crystal, system, method, remark, "energy of adsorption, negative when adsorption is favorable [eV]"
SiH2(NEt2)2 adsorbed on α-quartz SiO2(0001) with 9.7 geminal silanols per nm², "coverage 0.70 per nm², intact", rev-vdW-DF2//r2SCAN+rVV10, the same calculation in r2SCAN+rVV10 missed its lab check, -0.72